When phosphorus in an interstitial position in TiSi2 (titanium disilicide) in Fddd (most stable site, P takes a site of Si and pushes that atom out, P next to 4 Si and 4 Ti, host Si displaced off the lattice sites) is calculated with r²SCAN, the shortest P-Si interatomic distance is 2.22 angstrom, the shortest P-Ti interatomic distance is 2.41 angstrom and the distance from P to the nearest ideal Si lattice site (vacant) is 0.27 angstrom.